Calculated properties

DFT-r2SCAN gives WNi8(001) surface [I4/mmm] (7.1 Å thick film) a mean NN distance of 2.436 angstrom, a geometric slab thickness excluding atomic radii of 5.257 angstrom and a shortest nearest-neighbor distance of 2.429 angstrom.
rVV10 predicts that an atomically thin sheet of HgTeSe2 [C2/m] (3 monolayers) has an IP of 5.05 eV.
mBEEF gives Y6PbGeC2 [Fm-3m] a density of states within about 0.4 eV of the Fermi energy of 0.436 states/eV per atom.
DFT-r2SCAN predicts that the point defect V_Cd⁰ (site 4 of 5) in Cd5ZnS3Se3 [Pm] (periodic cell with 24 atoms) has a mean outward displacement of first-shell atoms from the defect site of -0.077 angstrom and a maximum host-atom displacement of 0.159 angstrom.
MACE-MPA-0 (machine-learned potential) gives Mn2Pt6Ni [Fmmm] (remark: not the ground state) a K0 of 215 GPa.
DFT (LDA) gives Mg4In3Ga(110) surface [P4/mmm] (4.5 Å thick film) (remark: doubtful: it includes the strain energy of another functional's geometry) a specific surface energy of 0.72 J/m2.
SOGGA11 gives the point defect Sn_Si (next to 5 Si, 1 Ta and 4 W) in TaW2Mo2Si10 [I4/mmm] (dopant: Sn, 10%) a density of states within about 0.4 eV of the Fermi energy of 0.207 states/eV per atom.
DFT-r2SCAN predicts that a neutral N vacancy (site 3 of 7) in InGa7N7As [Pm] (32-atom cell) has a density of states within about 0.4 eV of the Fermi energy of 0.109 states/eV per atom.